DFT results

According to GGA-PBEsol, PmErIn₂Te₄ [R3̄m, No. 166] has a constant-volume pressure rise per kelvin at 300 K from DFT-PBEsol of 1.96 MPa/K and a (∂T/∂P)_S at 300 K from PBEsol of 14.3 K/GPa.
At the GGA-PBEsol level, NbB₂ [P6₃/mmc, No. 194] shows a constant-volume pressure rise per kelvin at 300 K from DFT-PBEsol of 4.08 MPa/K.